Relaxed structures from a DFT study of an adatom of N on free-standing monolayer ZrNCl (β)

They can include metastable forms and reference structures, such as a clean host or a free molecule. Learned potentials proposed many of the starting structures, and made any amorphous part.

A slab (Cl54N55Zr54, charge -1), relaxed in HSE06:
163
Lattice="16.2183 9.3637 0 -16.2183 9.3637 0 0 0 22" pbc="T T F"
Cl -14.421 8.326 7.341
Cl -3.606 2.082 7.389
Cl -0.012 2.095 7.373
Cl 3.607 2.094 7.373
Cl -8.983 5.186 7.367
Cl -5.397 5.2 7.385
Cl -1.808 5.213 7.382
Cl 1.797 5.242 7.367
Cl 5.402 5.213 7.382
Cl 8.991 5.2 7.385
Cl -10.804 8.327 7.373
Cl -7.205 8.323 7.382
Cl -3.609 8.326 7.387
Cl -0.008 8.341 7.385
Cl 3.602 8.341 7.385
Cl 7.203 8.326 7.387
Cl 10.8 8.323 7.382
Cl 14.398 8.327 7.373
Cl -9.018 11.445 7.389
Cl -5.422 11.437 7.385
Cl -1.813 11.442 7.382
Cl 5.408 11.442 7.382
Cl 9.016 11.437 7.385
Cl 1.798 11.451 7.39
Cl -3.641 14.55 7.367
Cl -0.01 14.556 7.373
Cl 3.605 14.557 7.373
Zr -1.784 1.03 9.212
Zr 1.797 1.054 9.161
Zr -7.202 4.158 9.191
Zr -3.597 4.156 9.197
Zr -0.004 4.177 9.182
Zr 3.599 4.176 9.182
Zr 7.192 4.156 9.197
Zr -12.609 7.28 9.161
Zr -9.005 7.279 9.182
Zr -5.405 7.28 9.196
Zr -1.805 7.293 9.196
Zr 1.797 7.298 9.191
Zr 5.4 7.293 9.196
Zr 9 7.28 9.196
Zr 12.599 7.279 9.182
Zr -10.84 10.393 9.213
Zr -7.226 10.401 9.197
Zr -3.616 10.404 9.196
Zr -0.003 10.421 9.197
Zr 3.598 10.421 9.197
Zr 7.211 10.404 9.196
Zr 10.82 10.401 9.197
Zr -5.422 13.521 9.191
Zr -1.817 13.522 9.182
Zr 5.412 13.522 9.182
Zr 1.798 13.555 9.213
Zr -0.014 16.644 9.161
N -5.401 3.118 9.638
N -1.798 3.119 9.634
N 5.393 3.119 9.635
N 1.797 3.167 9.602
N -10.78 6.224 9.602
N -7.2 6.237 9.633
N -3.602 6.242 9.64
N 7.196 6.242 9.64
N 10.794 6.237 9.633
N -0.004 6.261 9.633
N 3.599 6.261 9.633
N -16.198 9.352 9.623
N -12.644 9.352 9.624
N -9.023 9.361 9.635
N -5.417 9.362 9.64
N -1.807 9.374 9.64
N 1.797 9.378 9.638
N 5.402 9.374 9.64
N 9.012 9.362 9.64
N 12.618 9.361 9.634
N -7.222 12.482 9.638
N -3.622 12.48 9.633
N -0.005 12.498 9.635
N 3.6 12.497 9.635
N 7.217 12.48 9.633
N -1.844 15.587 9.602
N 1.797 15.638 9.624
N -1.793 1.035 11.348
N 1.797 1.112 11.272
N -7.204 4.159 11.343
N -3.6 4.158 11.346
N -0.009 4.178 11.335
N 3.603 4.178 11.335
N 7.194 4.158 11.346
N -12.559 7.251 11.273
N -9.001 7.282 11.335
N -5.405 7.282 11.347
N -1.806 7.293 11.347
N 1.797 7.296 11.343
N 5.401 7.293 11.347
N 9 7.282 11.346
N 12.596 7.282 11.335
N -10.831 10.398 11.349
N -7.223 10.402 11.346
N -3.615 10.404 11.347
N -0.004 10.418 11.346
N 3.599 10.418 11.346
N 7.21 10.404 11.347
N 10.817 10.402 11.346
N -5.42 13.523 11.343
N -1.816 13.518 11.335
N 1.798 13.545 11.349
N 5.411 13.518 11.335
N -0.064 16.615 11.272
Zr -5.4 3.118 11.789
Zr -1.791 3.102 11.786
Zr 1.797 3.136 11.763
Zr -10.806 6.239 11.763
Zr -7.21 6.242 11.786
Zr -3.602 6.24 11.79
Zr -0.003 6.25 11.786
Zr 3.598 6.249 11.786
Zr 7.196 6.239 11.79
Zr 10.804 6.242 11.786
Zr -16.123 9.309 11.819
Zr -12.72 9.308 11.82
Zr -9.042 9.364 11.786
Zr -5.419 9.363 11.79
Zr -1.805 9.375 11.79
Zr 1.797 9.379 11.789
Zr 5.4 9.375 11.79
Zr 9.014 9.363 11.79
Zr 12.636 9.364 11.786
Zr -10.833 12.465 11.786
Zr -7.223 12.481 11.789
Zr -3.613 12.487 11.786
Zr 0.007 12.512 11.786
Zr 3.588 12.512 11.786
Zr 7.208 12.487 11.786
Zr -1.817 15.603 11.763
Zr 1.798 15.726 11.82
N -14.422 8.327 12.937
Cl -3.602 2.079 13.6
Cl 0.026 2.077 13.586
Cl 3.569 2.077 13.586
Cl -9.002 5.198 13.591
Cl -5.404 5.201 13.596
Cl -1.801 5.206 13.596
Cl 1.797 5.219 13.591
Cl 5.395 5.206 13.596
Cl 8.998 5.201 13.596
Cl -10.837 8.303 13.586
Cl -7.214 8.32 13.596
Cl -3.609 8.326 13.598
Cl -0.005 8.334 13.596
Cl 3.6 8.334 13.597
Cl 7.204 8.326 13.598
Cl 10.809 8.32 13.596
Cl -9.022 11.443 13.6
Cl -5.418 11.443 13.597
Cl 9.013 11.443 13.596
Cl -1.811 11.452 13.596
Cl 1.797 11.455 13.6
Cl 5.406 11.452 13.596
Cl -3.621 14.561 13.591
Cl -0.014 14.598 13.586
Cl 3.609 14.597 13.586
Cl -1.786 17.667 13.586
Cl -14.419 8.324 14.659

A slab (Cl54N55Zr54, charge -1), relaxed in HSE06:
163
Lattice="16.2183 9.3637 0 -16.2183 9.3637 0 0 0 22" pbc="T T F"
Cl -1.802 17.683 7.342
Cl -3.611 2.086 7.375
Cl 0.007 2.086 7.375
Cl -5.407 5.205 7.384
Cl -1.802 5.233 7.369
Cl 1.803 5.205 7.384
Cl 5.392 5.192 7.387
Cl -14.403 8.319 7.374
Cl -10.805 8.314 7.384
Cl -7.208 8.317 7.388
Cl -3.607 8.332 7.386
Cl 0.003 8.332 7.386
Cl 3.604 8.317 7.388
Cl 7.201 8.314 7.384
Cl 10.799 8.319 7.374
Cl -12.618 11.437 7.391
Cl -9.022 11.429 7.387
Cl -5.413 11.433 7.383
Cl -1.802 11.442 7.39
Cl 1.809 11.433 7.383
Cl 5.418 11.429 7.386
Cl 9.014 11.437 7.391
Cl -7.241 14.541 7.369
Cl -3.61 14.547 7.374
Cl 0.006 14.548 7.374
Cl 3.637 14.541 7.369
Cl 7.222 14.555 7.387
Zr -1.802 1.046 9.162
Zr 3.592 4.148 9.198
Zr -3.604 4.168 9.184
Zr 0 4.168 9.184
Zr -9.005 7.272 9.198
Zr -5.405 7.285 9.198
Zr -1.802 7.29 9.193
Zr 1.801 7.285 9.198
Zr 5.401 7.272 9.198
Zr 9 7.271 9.183
Zr -14.439 10.385 9.214
Zr -10.826 10.392 9.199
Zr -7.216 10.396 9.197
Zr -3.603 10.412 9.198
Zr -0.001 10.412 9.198
Zr 3.612 10.396 9.197
Zr 7.222 10.392 9.198
Zr 10.835 10.385 9.214
Zr -9.021 13.513 9.193
Zr -5.417 13.514 9.183
Zr -1.802 13.545 9.213
Zr 1.813 13.514 9.183
Zr 5.417 13.513 9.193
Zr 9.022 13.511 9.198
Zr -3.613 16.635 9.162
Zr 0.009 16.635 9.162
Zr 3.614 16.634 9.184
N 1.793 3.111 9.636
N -1.802 3.158 9.604
N -7.201 6.234 9.641
N 3.597 6.234 9.641
N 7.195 6.229 9.634
N -3.604 6.252 9.635
N 0 6.252 9.635
N 12.64 9.343 9.625
N -12.623 9.353 9.636
N -9.017 9.353 9.641
N -5.407 9.366 9.641
N -1.802 9.369 9.639
N 1.803 9.366 9.641
N 5.413 9.353 9.641
N 9.019 9.353 9.636
N -10.822 12.473 9.639
N -7.222 12.472 9.634
N -3.605 12.489 9.635
N 0.001 12.489 9.635
N 3.618 12.472 9.634
N 7.218 12.473 9.639
N 10.821 12.475 9.636
N -5.443 15.579 9.603
N -1.802 15.629 9.624
N 1.839 15.579 9.603
N 5.419 15.592 9.635
N -0.026 18.707 9.625
N -1.802 1.103 11.275
N 3.595 4.15 11.348
N -3.608 4.17 11.337
N 0.004 4.17 11.337
N -12.601 7.274 11.336
N -9.004 7.273 11.348
N -5.406 7.284 11.348
N -1.802 7.288 11.344
N 1.802 7.284 11.348
N 5.4 7.273 11.348
N 8.997 7.274 11.336
N -10.823 10.394 11.348
N -7.214 10.395 11.348
N -3.603 10.409 11.347
N -0.001 10.409 11.347
N 3.611 10.395 11.348
N 7.219 10.393 11.347
N 10.827 10.39 11.35
N -9.019 13.514 11.344
N -5.416 13.509 11.336
N -1.802 13.535 11.349
N 1.812 13.509 11.336
N 5.415 13.514 11.344
N 9.019 13.513 11.348
N -3.664 16.606 11.273
N 0.059 16.606 11.273
N -14.431 10.39 11.35
Zr -1.802 3.128 11.765
Zr 1.786 3.094 11.787
Zr -7.201 6.231 11.791
Zr -3.603 6.241 11.788
Zr -0.001 6.241 11.788
Zr 3.597 6.231 11.791
Zr 7.205 6.233 11.788
Zr 12.715 9.3 11.82
Zr -12.642 9.355 11.787
Zr -9.019 9.355 11.791
Zr -5.405 9.367 11.791
Zr -1.802 9.37 11.79
Zr 1.801 9.367 11.791
Zr 5.415 9.355 11.791
Zr 9.038 9.355 11.787
Zr -10.823 12.473 11.79
Zr -7.213 12.478 11.788
Zr -3.593 12.503 11.786
Zr -0.011 12.503 11.786
Zr 3.609 12.478 11.788
Zr 7.219 12.473 11.79
Zr 10.828 12.457 11.787
Zr -5.416 15.594 11.764
Zr 1.812 15.594 11.764
Zr 5.409 15.597 11.788
Zr -1.802 15.715 11.82
Zr -0.101 18.663 11.82
N -1.803 17.677 12.937
Cl -3.575 2.069 13.588
Cl -0.029 2.069 13.588
Cl -5.4 5.198 13.598
Cl -1.802 5.211 13.592
Cl 1.796 5.198 13.598
Cl 5.399 5.192 13.598
Cl -10.814 8.311 13.598
Cl -7.208 8.318 13.599
Cl -3.604 8.326 13.598
Cl 0 8.326 13.598
Cl 3.604 8.318 13.599
Cl 7.21 8.311 13.598
Cl 10.833 8.295 13.587
Cl -12.622 11.435 13.601
Cl -9.017 11.435 13.598
Cl -5.41 11.443 13.597
Cl -1.802 11.447 13.601
Cl 1.806 11.443 13.597
Cl 5.413 11.435 13.598
Cl 9.018 11.435 13.601
Cl -7.22 14.553 13.592
Cl -3.614 14.589 13.587
Cl 0.01 14.589 13.587
Cl 3.616 14.553 13.592
Cl 7.215 14.556 13.598
Cl 1.781 17.658 13.587
Cl -1.802 17.684 14.658

A slab (Cl54N55Zr54, charge +2, net moment 1 μB), relaxed in r2SCAN+rVV10:
163
Lattice="16.2167 9.3627 0 -16.2167 9.3627 0 0 0 22" pbc="T T F"
Cl -0.002 2.061 6.992
Cl -1.801 5.149 6.992
Cl -9.027 5.21 6.976
Cl -5.404 5.18 6.977
Cl 1.803 5.19 6.981
Cl 5.424 5.204 6.981
Cl -14.418 8.323 6.988
Cl -10.803 8.337 6.985
Cl -7.206 8.327 6.979
Cl -3.601 8.293 6.97
Cl -0.004 8.304 6.98
Cl 3.588 8.327 6.976
Cl 7.202 8.326 6.968
Cl 10.829 8.312 6.985
Cl -1.803 11.443 6.981
Cl 9.002 11.443 6.969
Cl 12.621 11.397 7.001
Cl -12.587 11.45 6.979
Cl -8.962 11.471 7
Cl -5.395 11.455 6.988
Cl 1.764 11.462 6.998
Cl 5.376 11.458 6.974
Cl -7.168 14.574 6.999
Cl -3.6 14.567 7
Cl -0.016 14.571 6.997
Cl 3.567 14.585 6.998
Cl -1.804 17.677 7.004
Zr -3.603 10.346 8.744
Zr -3.605 4.134 8.777
Zr 0.005 4.136 8.778
Zr 3.625 4.173 8.764
Zr -1.798 7.245 8.765
Zr -12.609 7.295 8.78
Zr -9.008 7.292 8.765
Zr -5.411 7.255 8.759
Zr 1.795 7.272 8.765
Zr 5.394 7.291 8.758
Zr 8.986 7.306 8.753
Zr -14.374 10.423 8.756
Zr -10.782 10.416 8.773
Zr -7.186 10.412 8.781
Zr -0.009 10.39 8.776
Zr 3.583 10.409 8.766
Zr 7.178 10.42 8.751
Zr 10.786 10.405 8.759
Zr 14.417 10.377 8.799
Zr -8.983 13.536 8.785
Zr -5.379 13.535 8.794
Zr -1.81 13.5 8.773
Zr 1.782 13.533 8.792
Zr 5.387 13.537 8.766
Zr 8.993 13.525 8.756
Zr -3.592 16.638 8.786
Zr 0.015 16.661 8.778
N 1.822 3.131 9.23
N -7.216 6.236 9.223
N -3.605 6.21 9.23
N 0.002 6.21 9.234
N 3.604 6.246 9.226
N -10.818 6.256 9.234
N 7.205 6.251 9.228
N -5.411 9.338 9.223
N -1.793 9.329 9.224
N -16.185 9.378 9.24
N -12.586 9.372 9.234
N -8.984 9.376 9.237
N 1.786 9.357 9.232
N 5.386 9.371 9.221
N 8.987 9.379 9.216
N -3.602 12.438 9.231
N -10.78 12.499 9.239
N 3.578 12.496 9.236
N 7.187 12.494 9.221
N 10.8 12.476 9.227
N -1.786 15.592 9.238
N -1.801 3.061 9.263
N 10.823 6.278 9.255
N 12.593 9.323 9.266
N -7.142 12.518 9.273
N -0.04 12.494 9.266
N 1.775 15.627 9.265
N -3.601 4.128 10.947
N 3.625 4.169 10.937
N -1.801 7.248 10.937
N -9.008 7.291 10.937
N -5.406 7.257 10.932
N 1.795 7.273 10.936
N 5.4 7.291 10.931
N 8.981 7.314 10.925
N -3.601 10.33 10.917
N -14.368 10.428 10.932
N -10.786 10.416 10.944
N -0.013 10.398 10.948
N 3.585 10.409 10.936
N 7.182 10.417 10.926
N 10.783 10.404 10.934
N 5.388 13.534 10.936
N 8.996 13.521 10.929
N -0.002 4.127 10.952
N -12.618 7.293 10.952
N 14.408 10.318 11.015
N -7.182 10.423 10.952
N -8.972 13.535 10.956
N -1.868 13.52 11.024
N 1.779 13.532 10.956
N -5.309 13.581 11.032
N -0.027 16.693 11.018
N -3.556 16.605 11.093
Zr -3.605 12.369 11.347
Zr -1.745 15.566 11.342
Zr 0.079 0.049 11.365
Zr -1.802 3.099 11.419
Zr 1.834 3.14 11.398
Zr 5.429 3.133 11.403
Zr -7.217 6.236 11.393
Zr -3.606 6.216 11.396
Zr 0.003 6.219 11.4
Zr 3.604 6.249 11.396
Zr -10.807 6.25 11.4
Zr 7.187 6.257 11.397
Zr 10.749 6.296 11.363
Zr -5.41 9.321 11.395
Zr -1.795 9.313 11.395
Zr -12.575 9.377 11.403
Zr -8.99 9.37 11.403
Zr 1.796 9.351 11.398
Zr 5.384 9.372 11.39
Zr 8.96 9.392 11.389
Zr 12.548 9.386 11.387
Zr -7.18 12.495 11.431
Zr -0.002 12.458 11.427
Zr 3.594 12.487 11.4
Zr 7.186 12.496 11.39
Zr 10.786 12.493 11.393
Zr 1.819 15.613 11.426
Cl -0.004 2.037 13.219
Cl 3.622 2.091 13.195
Cl -9.015 5.203 13.187
Cl -5.413 5.185 13.188
Cl -1.804 5.171 13.196
Cl 1.807 5.192 13.193
Cl 5.419 5.214 13.192
Cl 9.058 5.239 13.209
Cl -14.424 8.345 13.211
Cl -10.801 8.332 13.194
Cl -7.198 8.318 13.191
Cl -3.603 8.296 13.19
Cl -0.006 8.304 13.191
Cl 3.597 8.324 13.187
Cl 7.199 8.335 13.187
Cl 10.801 8.317 13.214
Cl -1.835 11.436 13.205
Cl 1.789 11.436 13.198
Cl 5.392 11.449 13.186
Cl 8.993 11.443 13.186
Cl 12.593 11.417 13.211
Cl -8.98 11.459 13.201
Cl -5.361 11.45 13.204
Cl 0.039 14.529 13.221
Cl 3.599 14.573 13.198
N -2.299 16.266 13.704
Cl 14.279 8.566 13.967
Cl -2.925 15.509 15.032

A slab (Cl54N55Zr54, charge +2, net moment 1 μB), relaxed in rev-vdW-DF2:
163
Lattice="16.242 9.3773 0 -16.242 9.3773 0 0 0 22" pbc="T T F"
Cl 0.006 2.039 7.084
Cl -9.059 5.232 7.077
Cl -5.431 5.22 7.059
Cl -1.803 5.188 7.062
Cl 1.802 5.152 7.079
Cl 5.412 5.205 7.062
Cl -10.828 8.34 7.059
Cl -3.606 8.339 7.062
Cl 0.001 8.302 7.052
Cl 3.602 8.316 7.062
Cl 7.201 8.345 7.059
Cl 10.821 8.342 7.053
Cl -7.206 8.351 7.062
Cl -12.64 11.45 7.068
Cl -8.994 11.477 7.052
Cl -5.366 11.492 7.079
Cl -1.799 11.473 7.068
Cl 1.801 11.459 7.059
Cl 5.377 11.481 7.077
Cl 8.992 11.479 7.058
Cl 12.623 11.464 7.053
Cl -7.199 14.596 7.062
Cl -3.568 14.604 7.084
Cl 0.001 14.596 7.081
Cl 3.59 14.598 7.073
Cl -1.79 17.704 7.068
Cl 1.797 17.707 7.081
Zr -3.628 4.171 8.845
Zr 7.24 4.186 8.846
Zr -1.811 7.266 8.846
Zr 9.011 7.307 8.845
Zr 12.61 7.318 8.845
Zr -0.002 10.36 8.825
Zr 10.794 10.439 8.839
Zr 14.404 10.426 8.845
Zr -10.778 10.45 8.826
Zr -0.002 4.138 8.869
Zr 3.611 4.143 8.865
Zr -7.24 4.184 8.852
Zr -12.614 7.316 8.852
Zr -9.018 7.309 8.859
Zr -5.412 7.305 8.85
Zr 1.807 7.256 8.852
Zr 5.405 7.286 8.85
Zr -14.439 10.391 8.88
Zr -7.186 10.436 8.852
Zr -3.587 10.43 8.865
Zr 3.599 10.407 8.859
Zr 7.194 10.429 8.852
Zr 1.795 13.517 8.852
Zr -5.389 13.561 8.869
Zr -1.782 13.56 8.88
Zr 5.393 13.557 8.872
Zr 0.004 16.668 8.869
N -5.437 3.14 9.307
N -1.818 3.122 9.314
N 5.433 3.144 9.307
N -3.619 6.248 9.309
N -0.002 6.217 9.318
N 3.61 6.22 9.318
N -10.856 6.279 9.34
N -7.226 6.269 9.316
N 7.217 6.262 9.309
N 10.825 6.264 9.314
N 1.811 9.343 9.306
N -12.594 9.405 9.305
N -8.991 9.389 9.306
N -5.387 9.393 9.318
N -1.812 9.351 9.306
N 5.395 9.375 9.316
N 9 9.39 9.307
N 12.604 9.393 9.302
N -7.19 12.522 9.318
N -0.005 12.455 9.304
N 3.572 12.513 9.34
N 7.19 12.52 9.319
N 1.819 15.62 9.316
N -1.788 15.67 9.348
N -0.027 18.72 9.348
N 1.804 3.054 9.354
N -3.548 12.539 9.354
N 0.005 4.13 11.042
N 3.602 4.133 11.04
N -7.241 4.183 11.025
N -3.625 4.167 11.02
N 7.24 4.181 11.023
N -9.034 7.308 11.035
N -5.415 7.305 11.025
N -1.805 7.268 11.022
N 1.804 7.26 11.027
N 5.404 7.288 11.025
N 9.016 7.307 11.021
N 12.608 7.322 11.019
N 0.001 10.347 11.003
N -7.19 10.436 11.027
N -3.583 10.442 11.04
N 3.591 10.42 11.035
N 7.195 10.431 11.025
N 10.797 10.437 11.016
N 14.4 10.426 11.019
N -10.765 10.454 11.003
N -5.379 13.559 11.042
N 5.383 13.562 11.042
N -12.661 7.354 11.084
N -14.441 10.311 11.115
N 1.738 13.538 11.084
N -1.713 13.602 11.115
N 0.055 16.639 11.192
Zr -12.537 9.435 11.423
Zr -0.002 12.391 11.423
Zr 1.856 15.599 11.399
Zr -5.439 3.141 11.48
Zr -1.831 3.136 11.486
Zr 1.805 3.096 11.516
Zr 5.446 3.15 11.482
Zr -3.621 6.247 11.483
Zr -0.003 6.225 11.487
Zr 3.611 6.229 11.488
Zr -10.818 6.267 11.507
Zr -7.218 6.264 11.486
Zr 7.217 6.263 11.483
Zr 10.806 6.269 11.486
Zr -1.809 9.337 11.482
Zr 1.81 9.33 11.481
Zr -8.98 9.396 11.481
Zr -5.394 9.387 11.488
Zr 5.403 9.371 11.486
Zr 8.997 9.391 11.48
Zr 12.579 9.408 11.477
Zr 16.168 9.4 11.47
Zr -7.197 12.519 11.487
Zr -3.583 12.517 11.516
Zr 3.6 12.486 11.507
Zr 7.202 12.512 11.487
Zr -1.861 15.681 11.47
Cl -0.014 2.033 13.299
Cl -9.04 5.226 13.285
Cl -5.425 5.216 13.277
Cl -1.812 5.194 13.28
Cl 1.804 5.177 13.288
Cl 5.418 5.203 13.281
Cl 9.033 5.224 13.28
Cl -7.213 8.349 13.281
Cl -3.601 8.335 13.281
Cl 0 8.313 13.279
Cl 3.6 8.323 13.281
Cl 7.208 8.341 13.277
Cl -10.857 8.364 13.291
Cl 10.815 8.351 13.277
Cl 14.4 8.357 13.292
Cl -12.625 11.41 13.293
Cl -9.005 11.472 13.279
Cl -5.386 11.478 13.288
Cl -1.757 11.479 13.293
Cl 1.765 11.471 13.291
Cl 5.391 11.467 13.285
Cl 9.003 11.473 13.276
Cl 12.612 11.465 13.277
Cl -3.572 14.624 13.299
Cl 3.593 14.596 13.292
Cl 0.21 14.894 14.171
Cl 1.642 17.37 14.18
N 0.406 16.431 14.948

A slab (Cl54N55Zr54, charge +1), relaxed in rev-vdW-DF2:
163
Lattice="16.242 9.3773 0 -16.242 9.3773 0 0 0 22" pbc="T T F"
Cl -0.004 2.067 7.631
Cl -9.031 5.227 7.6
Cl -5.407 5.203 7.609
Cl -1.805 5.167 7.628
Cl 1.798 5.196 7.613
Cl 5.424 5.206 7.609
Cl -14.442 8.339 7.622
Cl -7.212 8.349 7.614
Cl -3.606 8.32 7.612
Cl -0.011 8.319 7.613
Cl 3.592 8.333 7.6
Cl 7.215 8.332 7.597
Cl 10.848 8.325 7.626
Cl 14.441 8.339 7.644
Cl -10.821 8.354 7.615
Cl 12.645 11.433 7.632
Cl -12.617 11.466 7.613
Cl -8.986 11.483 7.629
Cl -5.402 11.474 7.63
Cl -1.81 11.463 7.62
Cl 1.773 11.473 7.618
Cl 5.396 11.472 7.592
Cl 9.024 11.466 7.596
Cl -7.187 14.591 7.632
Cl -3.61 14.583 7.643
Cl -0.012 14.595 7.625
Cl 3.582 14.61 7.619
Zr -3.607 4.146 9.422
Zr -0.001 4.144 9.424
Zr -7.227 4.173 9.393
Zr 3.622 4.175 9.407
Zr -12.633 7.304 9.417
Zr -9.02 7.307 9.405
Zr -5.415 7.279 9.406
Zr -1.803 7.269 9.413
Zr 1.796 7.284 9.404
Zr 5.406 7.297 9.393
Zr 9.014 7.306 9.404
Zr -14.409 10.433 9.404
Zr -10.806 10.431 9.414
Zr -7.199 10.432 9.425
Zr -3.607 10.387 9.402
Zr -0.009 10.413 9.415
Zr 3.595 10.421 9.395
Zr 7.198 10.431 9.383
Zr 10.812 10.422 9.403
Zr 14.432 10.392 9.449
Zr -1.81 13.541 9.425
Zr -9.003 13.554 9.423
Zr -5.392 13.564 9.449
Zr 1.794 13.551 9.419
Zr 5.405 13.557 9.395
Zr 0 16.678 9.427
Zr -3.599 16.666 9.457
N 5.399 9.381 9.844
N 9.004 9.389 9.846
N 7.208 12.515 9.844
N -5.421 3.129 9.86
N -1.805 3.074 9.904
N 1.817 3.133 9.87
N 5.434 3.137 9.873
N -3.61 6.229 9.872
N -0.002 6.226 9.872
N -10.831 6.267 9.861
N -7.223 6.255 9.858
N 3.605 6.253 9.858
N 7.214 6.256 9.861
N 10.834 6.275 9.901
N -16.216 9.387 9.887
N -12.612 9.385 9.871
N -9.002 9.393 9.873
N -5.415 9.364 9.869
N -1.801 9.355 9.869
N 1.791 9.372 9.86
N 12.615 9.363 9.9
N -7.172 12.53 9.905
N -3.605 12.474 9.885
N -0.024 12.513 9.891
N 3.601 12.508 9.853
N -1.792 15.621 9.871
N 1.783 15.645 9.893
N -3.605 4.143 11.595
N -0.004 4.142 11.598
N -7.23 4.173 11.566
N 3.624 4.175 11.581
N -12.633 7.302 11.59
N -9.021 7.304 11.577
N -5.413 7.278 11.58
N -1.804 7.271 11.586
N 1.798 7.286 11.576
N 5.405 7.301 11.566
N 8.996 7.315 11.571
N -14.396 10.44 11.58
N -10.808 10.43 11.588
N -7.198 10.437 11.599
N -3.607 10.372 11.578
N -0.007 10.414 11.588
N 3.596 10.421 11.565
N 7.188 10.437 11.556
N 10.795 10.433 11.571
N 1.808 13.543 11.577
N -8.999 13.554 11.596
N 5.406 13.556 11.566
N 14.435 10.343 11.664
N -1.842 13.538 11.658
N -5.346 13.587 11.665
N -3.577 16.655 11.688
N -0.016 16.706 11.663
Zr 0.069 0.04 12.016
Zr 1.827 3.142 12.043
Zr 5.431 3.137 12.042
Zr -7.225 6.25 12.031
Zr -3.611 6.232 12.041
Zr 0.002 6.234 12.042
Zr -10.822 6.258 12.032
Zr 3.609 6.258 12.031
Zr 7.202 6.267 12.032
Zr -5.416 9.35 12.042
Zr -1.797 9.345 12.042
Zr -12.601 9.387 12.044
Zr -9.008 9.385 12.042
Zr 1.803 9.368 12.031
Zr 5.397 9.385 12.019
Zr 8.978 9.404 12.019
Zr -3.608 12.422 12.014
Zr 3.611 12.502 12.024
Zr 7.203 12.515 12.019
Zr 10.806 12.511 12.031
Zr -1.734 15.585 12.048
Zr -1.806 3.102 12.065
Zr 10.792 6.302 12.052
Zr 12.571 9.387 12.052
Zr -7.197 12.517 12.066
Zr 0.013 12.484 12.058
Zr 1.826 15.627 12.06
Cl 3.626 2.093 13.843
Cl -9.029 5.214 13.828
Cl -5.424 5.2 13.835
Cl -1.806 5.188 13.847
Cl 1.81 5.207 13.84
Cl 5.418 5.223 13.836
Cl -10.817 8.342 13.84
Cl -7.213 8.333 13.84
Cl -3.609 8.316 13.842
Cl 0 8.323 13.838
Cl 3.603 8.338 13.827
Cl 7.185 8.354 13.824
Cl 10.672 8.423 13.836
Cl 1.811 11.445 13.833
Cl -9.004 11.473 13.847
Cl 5.402 11.468 13.822
Cl 8.99 11.482 13.824
Cl 0.127 14.507 13.85
Cl 3.625 14.589 13.834
Cl 0.007 2.05 13.861
Cl 9.03 5.237 13.861
Cl -14.442 8.352 13.856
Cl 12.61 11.447 13.861
Cl -5.379 11.472 13.86
Cl -1.821 11.455 13.854
N -2.301 15.95 14.243
Cl 13.844 8.352 14.408
Cl -3.875 15.094 14.397
